Computed values

crystal, case, theory, remark, ground-state P partial charge from intrinsic atomic orbitals [e]
SiO2 on Si(110), added P atom (bonded to 2 O at 1.61 to 1.62 Å and 1 Si at 2.34 Å; 1.5 Å into the amorphous SiO2 from the interface) at a Si dangling bond (backed by two O and one Si) with P in place of the Si (charge 0; 1.5 Å into the amorphous SiO2 from the interface) in a stack, HSE, one small model of the interface, 0.93